Simulation summary

tetragonal BaPtSi₃ (I4mm, tetragonal) by r2SCAN -> interband ε2 (3 eV) 15, interband ε2 (5 eV) 8.3